Compound  System  Functional  Remark  Overall reaction energy per atom removed [eV]
MnCl2(10-14) slab  reaction Mn* + 2 Cl* + 2 CF3COOH(g) → Mn vacancy + Mn(CF3COO)2(g) + 2 HCl(g) at a top Mn atom (originally bonded to 5 Cl), 1.58 nm^2 surface supercell  HSE06-D3(BJ)//r²SCAN+rVV10  r2SCAN+rVV10 missed its lab check on which materials etch  3.40
CuCl2(001) slab  reaction Cu* + 2 Cl* + Hdmae(g) → Cu vacancy + CuCl(dmae)(g) + HCl(g) (dmae = 2-dimethylaminoethoxide) at a top Cu atom (originally bonded to 4 Cl), 1.67 nm^2 surface supercell  r²SCAN+rVV10  this method missed its lab check on which materials etch; a lower magnetic state may exist  3.23